DFT results

Task: estimate the DFT (r2SCAN) result for Ca₈MgPd₂ [C2/m].
Answer: reflectance (450 nm) 54 %, reflectance (550 nm) 69 %, reflectance (633 nm) 73 % and reflectance (650 nm) 74 %

Task: estimate the DFT (r2SCAN) result for YMgIr₄ [F-43m].
Answer: reflectance (450 nm) 78 %, reflectance (550 nm) 67 %, reflectance (633 nm) 70 % and reflectance (650 nm) 69 %

Q: What does DFT (r2SCAN) give for SmPd₂Al₃ [P6/mmm]?
A: The reflectance (450 nm) is 41 %, the reflectance (550 nm) is 37 %, the reflectance (633 nm) is 47 % and the reflectance (650 nm) is 48 %.

Task: estimate the DFT (r2SCAN) result for Cu₃ZnGe [P-1].
Answer: reflectance (450 nm) 63 %, reflectance (550 nm) 70 %, reflectance (633 nm) 73 % and reflectance (650 nm) 73 %

Q: What does DFT (r2SCAN) give for Sc₄CTe₂S [P2/m]?
A: The reflectance (450 nm) is 33 %, the reflectance (550 nm) is 31 %, the reflectance (633 nm) is 31 % and the reflectance (650 nm) is 31 %.

Q: What does DFT (r2SCAN) give for YPt3Zn2 [P6/mmm]?
A: The reflectance (450 nm) is 65 %, the reflectance (550 nm) is 57 %, the reflectance (633 nm) is 55 % and the reflectance (650 nm) is 56 %.

Q: What does DFT (r2SCAN) give for Ba2NiZn4 [I4/mmm]?
A: The reflectance (450 nm) is 48 %, the reflectance (550 nm) is 40 %, the reflectance (633 nm) is 42 % and the reflectance (650 nm) is 42 %.

Task: estimate the DFT (r2SCAN) result for Y₂Zn₃In [Fmmm].
Answer: reflectance (450 nm) 35 %, reflectance (550 nm) 45 %, reflectance (633 nm) 56 % and reflectance (650 nm) 57 %

Q: What does DFT (r2SCAN) give for A15 Nb₃Te?
A: The reflectance (450 nm) is 56 %, the reflectance (550 nm) is 63 %, the reflectance (633 nm) is 63 % and the reflectance (650 nm) is 62 %.

Task: estimate the r2SCAN+rVV10 result for BaLa₂Te₃ [Immm].
Answer: reflectance (450 nm) 18 %, reflectance (550 nm) 9 %, reflectance (633 nm) 15 % and reflectance (650 nm) 18 %

Task: estimate the DFT (r2SCAN) result for Zr₂BiP [P6₃/mmc].
Answer: reflectance (450 nm) 45 %, reflectance (550 nm) 48 %, reflectance (633 nm) 48 % and reflectance (650 nm) 48 %

Task: estimate the DFT (r2SCAN) result for Y₆As₂P₃Te [C2/m].
Answer: reflectance (450 nm) 35 %, reflectance (550 nm) 35 %, reflectance (633 nm) 34 % and reflectance (650 nm) 34 %

Task: estimate the DFT (r2SCAN) result for Hf₂TiInN [P4/mmm].
Answer: reflectance (450 nm) 53 %, reflectance (550 nm) 48 %, reflectance (633 nm) 45 % and reflectance (650 nm) 47 %

Task: estimate the r2SCAN+rVV10 result for Ba2AuBi3 [Pmm2].
Answer: reflectance (450 nm) 42 %, reflectance (550 nm) 43 %, reflectance (633 nm) 45 % and reflectance (650 nm) 44 %

Task: estimate the DFT (r2SCAN) result for Zr₂NiZn [P4/mmm].
Answer: reflectance (450 nm) 46 %, reflectance (550 nm) 50 %, reflectance (633 nm) 50 % and reflectance (650 nm) 50 %

Q: What does DFT (r2SCAN) give for Pd₆Sn₂Sb [P-62m]?
A: The reflectance (450 nm) is 53 %, the reflectance (550 nm) is 59 %, the reflectance (633 nm) is 60 % and the reflectance (650 nm) is 60 %.

Task: estimate the DFT (r2SCAN) result for CaMg₅Pd₆ [P2/m].
Answer: reflectance (450 nm) 57 %, reflectance (550 nm) 63 %, reflectance (633 nm) 65 % and reflectance (650 nm) 66 %

Q: What does DFT (r2SCAN) give for La4Rh3Si [Pmm2]?
A: The reflectance (450 nm) is 54 %, the reflectance (550 nm) is 56 %, the reflectance (633 nm) is 57 % and the reflectance (650 nm) is 57 %.

Task: estimate the DFT (r2SCAN) result for Sc₂Pd₅Sn [Pbam].
Answer: reflectance (450 nm) 52 %, reflectance (550 nm) 52 %, reflectance (633 nm) 52 % and reflectance (650 nm) 52 %

Task: estimate the r2SCAN+rVV10 result for SrSnBi [Cm].
Answer: reflectance (450 nm) 54 %, reflectance (550 nm) 54 %, reflectance (633 nm) 54 % and reflectance (650 nm) 55 %

Q: What does DFT (r2SCAN) give for LaIrAl₄ [Pmma]?
A: The reflectance (450 nm) is 56 %, the reflectance (550 nm) is 57 %, the reflectance (633 nm) is 57 % and the reflectance (650 nm) is 58 %.

Q: What does r2SCAN+rVV10 give for Sr₂ZnAs₂ [P-6m2]?
A: The reflectance (450 nm) is 36 %, the reflectance (550 nm) is 34 %, the reflectance (633 nm) is 35 % and the reflectance (650 nm) is 35 %.

Task: estimate the r2SCAN+rVV10 result for RbHgSb [P63/mmc].
Answer: reflectance (450 nm) 43 %, reflectance (550 nm) 41 %, reflectance (633 nm) 33 % and reflectance (650 nm) 32 %

Q: What does DFT (r2SCAN) give for Y₃IrPdAgIn₃ [P-6]?
A: The reflectance (450 nm) is 47 %, the reflectance (550 nm) is 52 %, the reflectance (633 nm) is 55 % and the reflectance (650 nm) is 55 %.